Within r2SCAN ΔSCF, an O atom (of a hydroxyl; neighbours Ga at 1.95 Å (which has 5 O), Zn at 2.03 Å (5 O), In at 2.26 Å (5 O); H at 1.009 Å; 1.01 Å from the defect) at an O vacancy holding two H (charge +2; as one H on metal and a hydroxyl; the missing O was bonded to 2 In, 1 Ga and 1 Zn; nearest metals Ga at 2.0 Å, In at 2.2 Å, Zn at 2.5 Å, In at 2.5 Å and Zn at 3.2 Å) in a-InGaZnO₄ (remark: a learned potential made the glass; without the cell's charged background, about 0.2 eV higher per unit of positive charge) is found to have a ΔEB(O 1s) with respect to the pristine-film O average of 1.37 eV.